Computed values

Compound; Space group; Case; Theory; Remark; Result
Ti2RuSi2; C2/m; -; rSCAN; -; mean density of states in a window of roughly ±0.4 eV centred on EF 0.674 states/eV per atom
LiRuAs2O6; R3; -; HISS; "not the ground state; doubtful"; "hole eff. mass (directional harmonic avg.) 5.916 m_0; maximum site-projected spin moment 1.833 μ_B"
InGa2SbAs2; Cm, monoclinic; -; PET-OMat-S (machine-learned potential); -; ΘD (elastic) 258.8 K
Ba3Ca3SeS5; Cm; -; r²SCAN; -; cell volume per atom 28.4 Å^3/atom
Sc2Se3; Pnma; -; GGA-PBEsol; -; heat of formation -1.64 eV per atom
TiRhCu2; I4/mmm, tetragonal; -; HSE; -; cell volume per atom 13.1 Å^3/atom
calcium hexafluorotitanate (CaTiF6); Fm-3m, cubic; -1% [110] uniaxial strain; GGA-PBEsol; -; static εr 6.5
GeIn2S2Te2; R3m, rhombohedral; -; optB88-vdW; -; calculated energy gap 0.00 eV
Mg2CdTeSe2; Cc, monoclinic; -; SevenNet-0 (machine-learned potential); -; cell volume per atom 30.0 Å^3/atom
Eu2FeH6; Fm-3m, cubic; (001) plane strained biaxially by -1%; N12; without LO-TO splitting; highest Γ-point phonon frequency 1570 1/cm
YScAg2; P4/mmm, tetragonal; -; GGA-PBEsol; without LO-TO splitting; highest Γ-point phonon frequency 199 1/cm
discandium carbide (Sc2C); P6_3/mmc, hexagonal; -; GGA-PBEsol; -; cell volume per atom 17.6 Å^3/atom